First-principles data

Crystal	Space group	System	Theory	Remark	Result
InGaAs2	-	recoiling In atom, CuAu-ordered zinc blende structure, bonded to 4 As, 144-atom cell at 0 K, kicked about 3° off [001], 50° from pointing at a bonded neighbour, on a line that passes 2.0 Å from the As atom 1.7 Å ahead, one trajectory after a recoil of 18.8 eV	r2SCAN molecular dynamics	-	potential energy relative to the perfect crystal at 7.02 fs 0.70 eV; potential energy relative to the perfect crystal at 11.13 fs 1.61 eV; potential energy relative to the perfect crystal at 15.36 fs 2.67 eV; potential energy relative to the perfect crystal at 22.02 fs 3.94 eV; potential energy relative to the perfect crystal at 33.93 fs 4.28 eV; potential energy relative to the perfect crystal at 49.04 fs 4.70 eV
interstitial Sr in amorphous BN with sp²-hybridized bonding	-	mean over the most stable site of each cell	DD-PBE0 on r2SCAN geometries	not checked against measurements; the glass is a bond-switching model; a charge between them is left out, as it didn't stay on the guest	(2+/0) charge transition level above the VBM 2.53 eV
beta-Si3N4	P63/m	B on Si's site next to C on Si's site, net spin 2 μB at charge +1 and 1 μB at charge 0, in a metastable form at charge 0	r²SCAN	such barriers missed their lab check, and real ones can be far lower	classical thermal barrier for hole capture from the 1D configuration-coordinate model, starting charge state 0 0.07 eV
reaction Rh(EtCp)(cod)* → Rh(cyclo[C(CHCH3)CHCHCHCH])(cod)* + H* on Rh(111) precovered with 10.2 H per nm²	-	1.57 nm² cell, cod: 1,5-cyclooctadiene	rev-vdW-DF2	this method missed its lab check on clean surfaces' barriers	activation energy (Ea) relative to the adsorbed reactant state 0.39 eV; TS energy shift, covered minus clean surface, gas-referenced 0.23 eV